Calculated properties

Calculations on a Be-for-Ga substitution in zinc-blende GaAs (Td configuration in charge state -1) with RPBE at r2SCAN's lattice yield a ⟨d(Be–As)⟩ (defect Be, 4 neighbors, 64-site cell, 1 k-point) of 2.268 angstrom.